Calculated properties

According to r²SCAN+U, FeV2O5 in P-1, triclinic has a computed direct band gap of 1.06 eV. At the r²SCAN+U level, LaAcCu2O6 in R32 shows a V/N of 11.8 Å³/atom. According to r2SCAN, PtSc2O5 in C2/c, monoclinic (treated as non-magnetic) has a V/N of 11.7 Å³/atom. According to PBEsol, LuCoC in P42/mmc, tetragonal has an E_form of -0.38 eV per atom. According to r²SCAN+rVV10, Cu2MnHfS4 in Pc, monoclinic has a V/N of 18.0 Å³/atom. According to r2SCAN, the BaHg2(AsO4)2 (1 1 1) surface in C2/m, monoclinic has a VBM depth below vacuum of 7.22 eV. At the r2SCAN level, Ti2MnIn in P4/mmm shows a maximum on-site magnetic moment of 2.57 Bohr magnetons, a saturation magnetic polarisation J_s of 0.00 T, an unsigned degree of spin polarisation at E_F of 0.00 % and a ferromagnetic stabilization energy relative to the lowest competing magnetic order of -5 meV per magnetic atom. According to r2SCAN, Ba3Zn3Bi4 in Pnma, orthorhombic has an E_form of -0.65 eV per atom. At the r2SCAN level, CaNb4Pd2 in P-1, triclinic shows a V/N of 18.5 Å³/atom. At the r²SCAN+U level, Cu15Fe3Sc16AlTiO38N in P3 (remark: the magnetic order is undecided) shows a magnetization M of 0.07 μB/atom. According to r²SCAN+rVV10, RhAs4 in P21/m, monoclinic has a V/N of 19.4 Å³/atom. According to r2SCAN, NbCrPt5 in Amm2, orthorhombic has an E_form of -0.56 eV per atom. According to r2SCAN, gallium sesquioxide (Ga2O3) in Immm, orthorhombic has an incompressibility of 182 GPa. Experiment gives Ga2O3 (β, C2/m) a bulk modulus of 202 GPa. According to r²SCAN+rVV10, BiSbS in Pmmn has a V/N of 28.0 Å³/atom. At the r²SCAN+U level, Gd3TiO6 in Cmc21 shows an E_form of -3.60 eV per atom. At the r2SCAN level, RbK2LiGe2Si2 in Pnma, orthorhombic shows a V/N of 29.7 Å³/atom. According to PBEsol+DMFT at 600 K, ScVN2 in I41/amd, tetragonal has a spectral weight on magnetic ions normalised to the total at the poorer edge of the DMFT energy gap, assigned 0 if there is no gap or a broad band sets it of 0.00 %. According to r2SCAN, PtP2S6 in C2/m, monoclinic has a high-frequency dielectric constant ε_∞ (r2SCAN) of 6.02. At the r²SCAN+rVV10 level, AgTaSb2Te6 in P1 shows a ρ of 7.23 g/cm3, a signed distance to the hull of all other phases (positive above) of 68 meV atom⁻¹, a crystal binding energy relative to isolated atoms of 3.35 eV per atom and a N(E_F) of 0.29 per eV per atom. According to G0W0@r²SCAN (with r²SCAN's spin-orbit coupling added), antimony dioxide (SbO2) in Cc, monoclinic has a smallest direct bandgap in single-shot GW (G₀W₀) with spin–orbit effects of 4.33 eV and a computed G0W0+SOC direct–fundamental gap difference of 0.25 eV. At the r²SCAN+rVV10 level, Hg3Bi2P4 in P-1, triclinic shows a computed band gap of 0.00 eV. At the r2SCAN level, the Pt5Ge (0 2 3) surface in C2/m, monoclinic shows a vacuum work function of 5.44 eV. At the r²SCAN+U+rVV10 level, Fe9(OH)27·5H2O in P1 shows a modulus of rigidity of 14 GPa and a Young's modulus (Y) of 37 GPa. At the PBEsol level, the CrTh2N3 (0 1 3) surface in Immm, orthorhombic shows a vacuum work function of 3.45 eV.